Computed values

monoclinic Tl2BiP2S7 [C2/c], structure relaxed with r2SCAN+rVV10; r2SCANh; calculated band gap E_g: 2.84 eV